Computed values

With GW (G0W0 from r2SCAN), we obtain for neutral interstitial Cu (Cu_i) in BeCu2Cl4 (I-42m, no. 121) (35-atom cell) a theoretical gap between filled and empty levels of 1.600 eV.
Calculations on a substitutional P impurity at the Se site (PSe) in Sn2PtSe6 (P-31m, no. 162) (1 in 18) with HLE16 yield a theoretical gap between filled and empty levels of 0.481 eV.
Calculations on Dy substituting for Lu in Lu2Sn2O7 (Fd-3m) (1 in 8) with r²SCAN yield a theoretical gap between filled and empty levels of 1.452 eV.
Calculations on a neutral Br vacancy (site 3 of 3) in NbSeBr3 (P2/c) (40-atom cell) with HSEsol yield a theoretical gap between filled and empty levels of 1.254 eV, a net spin moment of the cell of 1 μB and a largest spin moment on one atom of 0.849 μB.
Calculations on Sb substituting for S (site 1 of 3) in Zn8S3Se4Te (Pm) (1 in 6) with GGA-PBEsol yield a theoretical gap between filled and empty levels of 0.000 eV.
With DD-RSH-CAM, we obtain for Te substituting for Br in C2NH8Br (P21/m) (1 in 4) a theoretical gap between filled and empty levels of 3.267 eV, a net spin moment of the cell of 1 μB and a largest spin moment on one atom of 0.604 μB.
Calculations on a substitutional Na impurity at the Si site (NaSi) (site 2 of 2) in 4H-silicon carbide (1 in 16) with HSE yield a theoretical gap between filled and empty levels of 0.000 eV.
Calculations on a neutral Te-on-W antisite (TeW) (next to 5 S and 1 Te) in W2S3Te (P2/m, no. 10) (24-atom cell) with HSE06+D3(BJ) yield a theoretical gap between filled and empty levels of 0.000 eV.
With LDA, we obtain for a neutral Rh-on-Cd antisite (RhCd) in CdRh2O4 (Fd-3m, no. 227) (28-atom cell) a theoretical gap between filled and empty levels of 0.086 eV.
Calculations on a neutral Se-on-Te antisite (site 1 of 2) in Ge6S3SeTe2 (P1) (24-atom cell) with LDA yield a theoretical gap between filled and empty levels of 0.149 eV.
With LDA, we obtain for a substitutional Sb impurity at the Zn site (SbZn) (site 3 of 3) in α-zinc phosphide (1 in 24) a theoretical gap between filled and empty levels of 0.000 eV.
With HSE03, we obtain for a neutral Sb vacancy (site 5 of 6) in InAl5Sb6 (Pm) (24-atom cell) a theoretical gap between filled and empty levels of 0.000 eV.
With LC-ωPBE, we obtain for neutral interstitial K (K_i) in KAgRuF6 (P312, no. 149) (27-atom cell) a theoretical gap between filled and empty levels of 0.000 eV, a net spin moment of the cell of 5 μB and a largest spin moment on one atom of 1.191 μB.
Calculations on PbSnSe2 (R-3m, no. 166) with GGA-PBEsol yield a theoretical gap between filled and empty levels of 0.000 eV.
With LDA, we obtain for Cu2ZnGeS3Te (Cm) a theoretical gap between filled and empty levels of 0.000 eV.
With rVV10, we obtain for Pt substituting for Bi (next to 3 S) in Bi3Te2S (P-3m1) (1 in 18) a theoretical gap between filled and empty levels of 0.000 eV.
Calculations on Fe2Ge3 (P-4c2, no. 116) with SOGGA yield a theoretical gap between filled and empty levels of 0.087 eV.
Calculations on Na substituting for Ti in Ti3Al (P63/mmc) (1 in 18) with LDA yield a theoretical gap between filled and empty levels of 0.000 eV.
Calculations on U2PdS4 (Fdd2) with GGA-PBEsol yield a theoretical gap between filled and empty levels of 0.000 eV.
Calculations on a neutral Ge monovacancy (VGe) (site 7 of 11) in SnGe15 (Amm2, no. 38) (32-atom cell) with GGA-PBEsol yield a theoretical gap between filled and empty levels of 0.000 eV.
Calculations on In3Ga2AlSb6 (P-4m2) with LDA+SOC (remark: doubtful: the k-points may have missed a band edge, or a crossing of bands) yield a theoretical gap between filled and empty levels of 0.098 eV.
With LDA, we obtain for a substitutional As impurity at the Se site (AsSe) in zinc gallium selenide (ZnGa2Se4) (P-42m, no. 111) (1 in 16) a theoretical gap between filled and empty levels of 0.038 eV.
Calculations on a substitutional Re impurity at the Pd site (RePd) in L12 Pd3Sn (1 in 24) with LDA (remark: doubtful: the moment doesn't fit the electron count, so bands are partly filled on this k-mesh) yield a theoretical gap between filled and empty levels of 0.000 eV.
Calculations on a substitutional Sn impurity at the Sb site (SnSb) (site 3 of 3) in In2Ga2PSb3 (Pmm2, no. 25) (1 in 12) with r²SCAN yield a theoretical gap between filled and empty levels of 0.000 eV.